Calculated properties

The recoil ejection of O from the surface of initially bare Ge(100), with buckled dimers (p(2×2)), then modified (added O: 0.8 per nm²) (kick along the outward normal to the O atom, which has 2 O-Ge bonds to the surface and is outermost, 1.28 nm² cell at 0 K, one trajectory after a recoil of 7.036 eV) was studied in r²SCAN molecular dynamics, where its upward displacement of the O atom at 82.37 fs equals 3.52 Å.
Within RPBE, Bi_2 cluster on the clean ZrN(100) surface (lowest form found, unreacted with the surface) (remark: the same calculation in r2SCAN+rVV10 missed its lab check) is found to have an energy gain per atom on clustering of isolated adatoms (positive if clustering is favourable) of -0.01 eV, an E_(N−1) + E_1 − E_N (adsorbed clusters and isolated adatom) of -0.03 eV and a cohesive energy per atom of the adsorbed cluster, including its bonding to the surface, vs. free atoms (positive = bound) of 2.17 eV.
Within HSE06 ΔSCF, a Si atom (bonded to 1 F at 1.61 Å, 2 Si at 2.37 to 2.44 Å and 1 Ge at 2.41 Å; bonded to the added F; 0.5 Å into the Si0.5Ge0.5 from the Si0.5Ge0.5/SiO2 interface at the channel's upper face) at a Si dangling bond (backed by two Si and one Ge) with added F (charge 0; 0.2 Å into the amorphous SiO2 from the Si0.5Ge0.5/SiO2 interface at the channel's upper face) in a stack of HfO2/SiO2 on Si0.5Ge0.5(001) strained to Si (remark: atoms' shifts narrowly missed their lab check; one small model of the interface; the alloy is an ordered stand-in; the frozen core made Si's shifts 12% too large in test molecules) is found to have a Si 2p core-level shift relative to the same atom in the defect-free structure of 1.01 eV.
Within r²SCAN, an extra scandium atom in fluorosilicate glass (SiOF) with F content of 7% (charge +2, mean over cells' lowest sites) (remark: the glass is a bond-switching model) is found to have an atoms-in-molecules (AIM) charge on Sc of 1.69 e and a total magnetic moment of 1 μ_B.
Interstitial B in BN (F-43m) (net spin 0 μB at charge +3 and 1 μB at charge +2) was studied in HISS (remark: one charge is never the lowest (negative U); one vibration describes it poorly; from an extrapolated curve; such barriers missed their lab check, and real ones can be far lower), where its classical electron-capture energy barrier from the crossing of the configuration-coordinate curves, initial charge +3 equals 0.00 eV and its Marcus electron-capture barrier, q = +3 equals 0.02 eV.
beryllium oxide (BeO) (P6_3mc) (wurtzite structure, in shear on (10-10) along [-12-10], other stresses relaxed) was studied in r²SCAN, where its shear stress based on instantaneous area at a shear strain γ of 21% equals 26.4 GPa, its shear stress based on instantaneous area at a shear strain γ of 24.5% equals 28.1 GPa, its shear stress based on instantaneous area at a shear strain γ of 28% equals 29.0 GPa, its shear stress based on instantaneous area at a shear strain γ of 31.5% equals 29.1 GPa and its shear stress based on instantaneous area at a shear strain γ of 35% equals 28.3 GPa.
the reaction MoCl4* → MoCl3* + Cl* on Si-terminated Mo3Si(110) precovered with 14.8 H per nm² (1.35 nm² cell) was studied in optB88-vdW//rev-vdW-DF2 (remark: the same calculation in rev-vdW-DF2 missed its lab check on clean surfaces' barriers; the saddle has no imaginary mode on a rigid slab; the layer rearranges into a higher form than its reference, and a lower one may exist), where its saddle-point energy with respect to the gaseous reactant equals -2.36 eV and its ΔE_TS relative to the clean surface (gas-phase reference for both) equals 0.68 eV.
AlHI2(ads) → AlHI(ads) + I(ads) on Al/Cu-terminated η2-CuAl(001) in the b < c < a axis setting was studied in harmonic transition-state theory on RPBE//rev-vdW-DF2, where its log10 k_fwd (s⁻¹) at 200 °C equals 9.8, its log10 k_fwd (s⁻¹) at 300 °C equals 10.4, its log10 k_fwd (s⁻¹) at 400 °C equals 10.7, its base-10 logarithm of the per-site reverse rate constant in s⁻¹ at 300 °C and unit coverages equals 9.9 and its log10 γ at 300 °C, γ = reaction probability per gas-surface collision equals 0.0.
Within r²SCAN, an O atom (bonded to 2 Ga and 1 Zn at 1.82 to 2.00 Å) in amorphous Ga-Zn oxide (Ga:Zn = 2:1) (defect-free, quenched sample 3) (remark: such values missed their lab check; a learned potential made the glass) is found to have a ¹⁷O quadrupole coupling C_Q (eQV_zz/h) of 5.92 MHz and an EFG tensor asymmetry of 0.40.
the dissociation of adsorbed H2 into 2 adsorbed H on Si-terminated tetragonal WSi2(112) precovered with N at 9.6 atoms/nm² (1.24 nm² cell) was studied in harmonic transition-state theory on r²SCAN+rVV10//rev-vdW-DF2 (remark: the same calculation in rev-vdW-DF2 missed its lab check on clean surfaces' barriers; the surface itself rearranges; the layer rearranges into a lower form than its reference; the layer has a lower arrangement that the search missed; counts from the reactant's rearranged layer; the top may be too high, as its layer is in a higher form than the reactant's; may include a further rebuilding of the surface), where its log10 k_fwd (s⁻¹) at 200 °C equals -1.2, its log10 k_fwd (s⁻¹) at 300 °C equals 0.9 and its log10 k_fwd (s⁻¹) at 400 °C equals 2.3.
An O atom (bonded to 2 In and 2 Zn; 3.75 Å from the defect) at an O vacancy with one H 4.4 Å away (charge -1; as H on metal; the missing O was bonded to 3 In; the metals nearest to the vacant site are In at 1.5 Å, In at 2.2 Å, Ga at 2.5 Å, In at 2.7 Å and In at 3.5 Å) in amorphous In-Ga-Zn oxide (In:Ga:Zn = 3:1:2) was studied in r²SCAN (remark: not checked against measurements; a learned potential made the glass; it may ionize in a larger cell; metals trap two of the electrons, and in HSE06 such forms are almost never as stable as charge +1; includes a lasting rearrangement of the glass; without the cell's charged background, about 0.2 eV higher per unit of positive charge; with the core hole its sign may differ), where its O 1s binding energy shift without final-state effects, relative to the O average in the defect-free film equals 0.41 eV and its initial-state oxygen 1s core-electron binding energy minus that of the same atom without the defect equals -0.05 eV.
Within RPBE//r²SCAN+rVV10, the removal of one surface atom as Pd(g) on initially unpassivated palladium (111) surface with fluorine adsorbed to an areal density of 1.3 atoms/nm² (0.79 nm² cell) (remark: not checked against measurements; an upper bound; its electronic state is in doubt; r2SCAN+rVV10's magnetism here may be an artefact) is found to have an energy required for removal at the least strongly held site found, any ligands being taken from the surface of 3.49 eV.
Iridium interstitial migration in tantalum carbide (Ta2C) (P-3m1) was studied in r²SCAN, where its Q_Bader(Ir), lowest-energy state equals -2.03 e, its μ(Ir) in the lowest-energy state equals 0 μ_B, its ΔV_rel (ground state) equals 20.9 Å^3 and its shortest Ir-Ta distance in the lowest-energy state equals 2.32 Å.
Bi/Ru(10-10) (single adatom) was studied in transition-state theory on PBEsol (remark: the same calculation in r2SCAN+rVV10 missed its lab check on barriers), where its per-path rate constant for hopping in the direction with the second-lowest barrier at 25 °C equals 1.3e-07 s⁻¹, its per-path rate constant for hopping in the direction with the second-lowest barrier at 100 °C equals 0.00085 s⁻¹, its per-path rate constant for hopping in the direction with the second-lowest barrier at 250 °C equals 19 s⁻¹ and its per-path rate constant for hopping in the direction with the second-lowest barrier at 400 °C equals 5100 s⁻¹.
HF2⁻-mediated cleavage of the Si-O bond of Si(OH)F2-OH in water (3 further explicit waters, etchant at 1 mol/L, associative path) was studied in DLPNO-CCSD(T)/CBS//B3LYP-D4 plus ωB97M-V/SMD solvation (remark: this method missed its lab check), where its activation free energy at 25 °C (largest rise from the reactants or any earlier minimum) equals 29.3 kJ/mol and its log10 of the per-bond transition state theory rate in s⁻¹ at 25 °C in 1 M etchant equals 7.7.
Within r²SCAN+rVV10, the etch step (*As)2(*AsH)GaBr → the surface without it + GaBr(g) (GaBr leaving; once the site has reacted with 1 HBr) on bare GaAs(110) (1.35 nm² cell) (remark: not checked against measurements; a spin crossing wasn't calculated; a structure isn't fully relaxed; it's only for a move to another site; the saddle may be that of another motion) is found to have a forward barrier height ΔE‡ of 2.65 eV and an E_a,rev (from adsorbed products) of 0.93 eV.
Within r²SCAN, C_Si near the interface of SiO2 with the polar (0001) and (000-1) faces of 4H-SiC (4.9 Å into the amorphous SiO2 from interface 1, the Si face, (0001), of 4H-SiC against SiO2, at a site bonded to 4 O) (remark: one site in one model; shallow levels aren't counted) is found to have a stable charge state q for all Fermi levels in the 4H-SiC gap of 0.00 e.
Within GGA-PBEsol, the band of the C-H stretch of CH bonded to two C and three Mo (mixed with the C-H stretch of CH bonded to two C, Mo and Pt; the higher in wavenumber of 2 such; one mode per cell) at the reacting site after the step Pt(MeCp)Me3 → Pt(MeCp)Me2* + Me* on bare Mo(110) surface (1.1 nm² cell) (remark: such values missed their lab check in r2SCAN+rVV10; other bonds also changed, which the equation doesn't show; the product may have lower forms) is found to have a harmonic frequency of 2936 1/cm.
Within HSE06 on r²SCAN geometries, a hydroxyl's H at interstitial H (charge -1; with two electrons trapped on metals) in a-InGaZnO (In:Ga:Zn = 1:2:1) (remark: such values missed their lab check, which had only other elements; a learned potential made the glass; some sites may ionize in a larger cell; most sites include a lasting rearrangement of the glass; most sites are probably less stable than at charge +1) is found to have an average absolute value of C_Q(²H) across the 5 O–H sites whose O has 2 In and 1 Ga bonded neighbors of 0.249 MHz.
the dissociation of adsorbed TaCl5 into adsorbed TaCl4 and adsorbed Cl on the Si-terminated (10-12) surface of TaSi2 precovered with 7.9 Cl per nm² (1.53 nm² cell) was studied in rev-vdW-DF2 (remark: this method missed its lab check on clean surfaces' barriers; the layer has a lower arrangement that the search missed; the saddle has no imaginary mode on a rigid slab; the surface itself rearranges; counts from the reactant's rearranged layer; the top may be too high, as its layer is in a higher form than the reactant's; may include a further rebuilding of the surface), where its saddle-point energy with respect to the gaseous reactant equals 1.39 eV.
the reaction Ti(N(CH3)2)Cl* → TiCl* + N(CH3)2* on Si/Ti-terminated Ti5Si3(0001) was studied in r²SCAN+rVV10//rev-vdW-DF2 (remark: the same calculation in rev-vdW-DF2 missed its lab check; run without spin, with rev-vdW-DF2's change with spin added; the program warned about an electronic state), where its activation energy (E_a) relative to the adsorbed reactant state equals 0.60 eV.
The removal of one surface atom as AuCl2(g) on initially bare Au(111), after adsorbing 20.6 Cl per nm² (0.87 nm² cell) was studied in RPBE//r²SCAN+rVV10 (remark: not checked against measurements; a lower structure may exist; a rebuilt layer, which a real surface needn't reach; an upper bound), where its energy required for removal at the least strongly held site found, any ligands being taken from the surface equals 0.14 eV.
The etch step F(g) → F (on its neighbour Si), with none of the surface's bonds parted (the first reaction of F• near the Si-Si dimer bond of (*Si)2(*SiI)SiI) on Si(100)-(2×1), with one I on each dimer atom (1.18 nm² cell) was studied in RPBE//r²SCAN+rVV10 (remark: not checked against measurements; includes the strain of a crowded layer; its electronic state is in doubt), where its ΔE from the separated reactants to the product equals -2.55 eV.
Within r²SCAN, an O atom (bonded to 4 Ga; to 3 Ga without the defect; 2.53 Å from the defect) at an O vacancy holding two H (charge 0; as two H on metals; the missing O was bonded to 3 Ga; nearest metals Ga at 1.8 Å, Ga at 2.1 Å, Ga at 2.2 Å, Ga at 3.1 Å and Zn at 3.4 Å) in amorphous oxide of Ga and Zn in the atomic ratio 5:1 (remark: such values missed their lab check; a learned potential made the glass; the sign means little, as η is near 1) is found to have a ¹⁷O quadrupole coupling C_Q (eQV_zz/h) of -1.61 MHz and an EFG tensor asymmetry of 0.93.
Within ωB97X-D3(BJ), the product complex of the gas-phase protolysis InCp + PH3 → In(PH2) + CpH (singlet) is found to have a r(H–C) for the bond made in the reaction of 1.10 Å and a H-C MBO (bond formed on reaction) of 0.92.
Within HSE06 on r²SCAN geometries, a metal with a share of the trapped electrons at an O vacancy (charge 0) in a-InGaZnO (In:Ga:Zn = 5:1:3) (remark: such values missed their lab check; a learned potential made the glass; some sites may ionize in a larger cell; some sites aren't minima in HSE06) is found to have a site-averaged magnitude of the ⁶⁷Zn NMR quadrupolar coupling C_Q (8 such Zn sites) of 19.7 MHz, a smallest magnitude of C_Q = e²qQ/h for ⁶⁷Zn among 8 sites where the species is Zn of 10.7 MHz, a ⁶⁷Zn C_Q magnitude (max of 8 Zn sites) of 31.4 MHz and a standard deviation (1σ) of the magnitude of the ⁶⁷Zn quadrupolar coupling constant C_Q over 8 Zn sites of 9.1 MHz.
Cobalt diffusing by the vacancy mechanism in zirconium carbide (ZrC) (Fm-3m) (on Zr's site, paired with a vacancy of Zr) was studied in PBEsol on r²SCAN geometries (remark: not checked against measurements), where its solute–vacancy binding energy (positive = attractive) equals 2.70 eV.
Within RPBE//rev-vdW-DF2, the reaction Zr(N(CH3)2)2* + H* → Zr(N(CH3)2)* + HN(CH3)2* on Al-terminated D023-ZrAl3(110) (remark: this method puts whole depositions too far uphill) is found to have a surface reaction energy ΔE, each adsorbate in its own cell of 0.11 eV.
Within DD-PBE0 on HSE06 geometries, vanadium (V, which isn't a vacancy) on Si's site in 3C-SiC (F-43m) (3C polytype, charge 0, spin 1/2, about D2d symmetry, nucleus: Si with 4 C at 1.89 Å, 4.36 Å from the atom with the most spin, mean of 4 alike) (remark: the isotropic part lacks core polarization) is found to have an isotropic part of the ²⁹Si hyperfine tensor of -0.91 MHz and an anisotropic ²⁹Si hyperfine constant b (A∥ = a + 2b) of -0.21 MHz.
Within ωB97M-V/SMD//B3LYP-D4 with no outer waters and a literature proton hydration energy, the aqueous equilibrium [Mn(C5H7O2)(H2O)4]⁺ ⇌ [Mn(C5H7O2)(OH)(H2O)2] + H2O + H⁺ (ligand, in any protonation state: acetylacetonate) (remark: this method missed its lab check; the method's mean absolute error on like measurements is 4.1 log units) is found to have a negative base-10 logarithm of the acid dissociation constant at 25 °C of 11.0 and a ΔG°_rxn(25 °C) of 62.6 kJ/mol.
Within DD-r²SCAN, a germanium–calcium defect pair (Ge_Al–Ca_Al) in sapphire (Al2O3) (in its lowest form at each charge) (remark: not checked against measurements) is found to have a lowest eigenvalue of the elastic dipole tensor in charge state 0 (positive for lattice expansion) of 15.4 eV, a middle principal value of the elastic dipole tensor P_ij at q = 0 (positive = expands the crystal) of 25.3 eV and a P_1 in the 0 charge state (elastic dipole principal values ordered P_1 ≥ P_2 ≥ P_3, positive for dilatation of the crystal) of 25.3 eV.
Within RPBE on rescaled r²SCAN geometries, C trapped at a vacancy of N in V2N (P-31m) (the lowest of the inequivalent N sites) (remark: not checked against measurements; the lowest interstitial has a host atom off its site, which may take a high barrier to reach; in the undisturbed crystal it would dissolve less, bind to vacancies more strongly and perhaps move faster) is found to have a log10 of the vacancy-to-host-atom ratio at which half of the carbon is trapped at 100 °C of -27.1, a log10 of the vacancy-to-host-atom ratio at which half of the carbon is trapped at 400 °C of -15.0 and a log10 of the vacancy-to-host-atom ratio at which half of the carbon is trapped at 800 °C of -9.3.